Sn4CoMn, (100) slab, ≈10 Å thick, Sn → Pb substitution at the outermost Sn sites by PBEsol -> workfunction 3.94 eV
CrW(110) surface (space group Pm-3m, no. 221), 8.5 Å thick by r2SCAN -> workfunction 4.90 eV
Ir5Ru(100) surface (space group Cmmm, no. 65), 3.8 Å thick by PBEsol -> workfunction 5.70 eV
NiPt4Co4(100) surface (space group I4/mmm, no. 139), 7.9 Å thick by HSE06 -> workfunction 4.49 eV
Zr2Se (space group P63/mmc), (11-20) surface, 6.9 Å film by LDA -> workfunction 3.44 eV
kotulskite (PdTe) (space group P63/mmc), (11-20) surface, 12.5 Å film by HSE06 -> workfunction 4.82 eV
CoAu2CuSn4 (space group P3m1), (11-20) surface, 4.1 Å film by r2SCAN -> workfunction 4.38 eV
PtPd2Cu (space group Cmcm), (001) surface, 7.6 Å film by HSE06 -> workfunction 5.26 eV